Computed values

We ran r2SCAN+rVV10 on the band of the Si-O stretch of O bonded to Hf and Si (mixed with the Hf-O stretch of O bonded to Hf and Si; motion of the slab's own bonds; one mode per cell) at the reacting site after the step O-Hf(C5H5)(OH)2* + H2O → O-Hf(OH)3* + CpH (earlier: HfCp(NMe2)3 binds at O-H and loses NMe2 as HNMe2, then H2O replaces the grafted group's NMe2 with OH, releasing HNMe2 (twice)) on α-cristobalite SiO2(101) with 4.9 single silanols per nm² (1.6 nm² cell) (remark: such values missed their lab check in r2SCAN+rVV10; the product may have lower forms) and found that its harmonic wavenumber is 1060 cm-1 and its harmonic freq. (deuterated, H → D) is 1067 cm-1.